crystal; case; method; remark; closest bonding distance of adsorbate S to surface Si [Å]; largest change in sulfur-fluorine bond length on adsorption [Å]
SF₄ on clean Si(100)-p(2×2) with buckled dimers; not dissociated, surface concentration 0.85E14 cm-2; r2SCAN+rVV10; at best metastable, as a reacted form is lower in r2SCAN+rVV10; 2.32; 0.062